First-principles data

According to r2SCAN+rVV10, Rb3Tl2AgBr6 (space group C2/m) has a shortest Ag–Br distance of 2.97 Å, a shortest Tl–Br distance of 3.27 Å and a shortest Rb–Br distance of 3.32 Å. According to r2SCAN+rVV10, K₃FrSe₂ (space group Pmc2₁, #26) has a shortest K–Se distance of 3.16 Å and a shortest Fr–Se distance of 3.59 Å. At the DFT (r2SCAN) level, CrEr₃S₆ (space group Pnnm, #58) shows a shortest Cr–S distance of 2.34 Å and a shortest Er–S distance of 2.68 Å. According to r2SCAN+U, Na2AgCeBr6 (space group C2) has a shortest Ag–Br distance of 2.84 Å, a shortest Ce–Br distance of 2.92 Å and a shortest Na–Br distance of 2.93 Å. According to r2SCAN+U+rVV10, RbGeVBr₆ (space group P312, #149) has a shortest V–Br distance of 2.56 Å, a shortest Ge–Br distance of 2.77 Å and a shortest Rb–Br distance of 3.36 Å. At the DFT (r2SCAN) level, GaCoAsO (space group P4/nmm, #129) shows a shortest Ga–O distance of 2.00 Å and a shortest Co–As distance of 2.28 Å. At the DFT (r2SCAN) level, RhNiSrAs₂ (space group I-4m2, #119) shows a shortest Ni–As distance of 2.40 Å, a shortest Rh–As distance of 2.40 Å and a shortest Sr–As distance of 3.33 Å. At the r2SCAN+rVV10 level, CdSiSb2 (space group I-42d) shows a shortest Si–Sb distance of 2.59 Å and a shortest Cd–Sb distance of 2.80 Å. According to DFT (r2SCAN), Ru₅CoNb₆ (space group C2/m, #12) has a shortest Nb–Ru distance of 2.67 Å and a shortest Nb–Co distance of 2.68 Å. According to r2SCAN+U, CoCs₃F₅ (space group I4/mcm, #140) has a shortest Co–F distance of 1.92 Å and a shortest Cs–F distance of 2.93 Å. According to DFT (r2SCAN), Pt₃MnMg₂ (space group Cmmm, #65) has a shortest Mn–Pt distance of 2.68 Å and a shortest Mg–Pt distance of 2.71 Å. According to r2SCAN+U, MgZnMn2O6 (space group R3) has a shortest Mn–O distance of 1.89 Å, a shortest Zn–O distance of 1.98 Å and a shortest Mg–O distance of 2.01 Å. At the DFT (r2SCAN) level, Sn₄Sr₄O₁₁ (space group Pm, #6) shows a shortest Sn–O distance of 2.02 Å and a shortest Sr–O distance of 2.52 Å. According to DFT (r2SCAN), GaPt₂Mg₃ (space group Fd-3m, #227) has a shortest Pt–Ga distance of 2.63 Å and a shortest Mg–Pt distance of 2.68 Å. According to DFT (r2SCAN), USc₂Li₃S₆ (space group C2/m, #12) has a shortest Li–S distance of 2.57 Å, a shortest Sc–S distance of 2.61 Å and a shortest U–S distance of 2.75 Å. At the r2SCAN+U+rVV10 level, CrTlNa₂Br₆ (space group R3, #146) shows a shortest Cr–Br distance of 2.53 Å, a shortest Na–Br distance of 2.87 Å and a shortest Tl–Br distance of 3.13 Å.